[r²SCAN shifted to the HSE06 gap] Li3LaY2Se6 (C2/m): calculated onset above band gap = 0.96 eV, onset of direct absorption at 10 per μm = 3.48 eV, direct absorption at 589 nm = 0.00 per μm, efficiency of an ideal solar cell 0.5 μm thick by direct absorption = 1.6 %
[DFT-r2SCAN] FePt₆Ga (No. 123) (remark: metallic, and in good metals electrons carry most of the heat): bulk over shear modulus = 2.93, longitudinal sound speed = 4.42 km/s, transverse sound speed = 2.14 km/s, mean sound speed = 2.40 km/s, Debye temperature = 292 K, minimum lattice thermal conductivity = 0.80 W/(m K)
[DFT-r2SCAN] YFe₄As₁₂ (No. 204): electrons per atom (filled shells, Y 4d) = 2.1, electrons per atom (filled shells, Fe 3d) = 7.0, band centre from the Fermi level (filled shells, Fe 3d) = -1.45 eV, electrons per atom (filled shells, As 4s) = 1.7, band centre from the Fermi level (filled shells, As 4s) = -10.87 eV, electrons per atom (filled shells, As 4p) = 3.4
[r²SCAN+U] GdFeO₄ (No. 141): magnetisation = 1.43 T